Simulation summary

Li₂SrTl₃ (P6/mmm, hexagonal) by r2SCAN → net spin moment 0.0 Bohr magnetons per atom